Simulation summary

r²SCAN predicts that P at the hcp Ru Σ7(0001) twist boundary (Ru-site substitution, solute areal density 0.75 nm⁻²) has a minimum P–Ru separation of 2.29 Å, a Bader partial charge on the P solute of -0.27 e and a Δδ<sub>n</sub> (normal expansion, relative to clean GB) of -0.01 Å.